La2Bi (space group I4/mmm), +2.25% biaxial strain in the (001) plane by GGA-PBEsol => lattice strain Δd/d_0 of the (001) planes -1.441 %